Calculated properties

C17H16Br2N2O2Zn (P-1) by r²SCAN+rVV10 => average volume per atom 10.1 Å^3/atom